DFT results

[r2SCAN molecular dynamics] (110) surface of aluminum, initially bare, with 4.4 fluorine atoms added per square nanometer, recoil ejection of F from the surface, kick along the outward normal to the F atom, which has 1 F-Al bond to the surface and is outermost, 0.90 nm² cell at 0 K (remark: this method missed its lab check on differences between elements' cohesive energies): threshold energy for recoil ejection = 8.34 eV, ratio of the recoil energy threshold to the removal energy with atoms held fixed = 1.18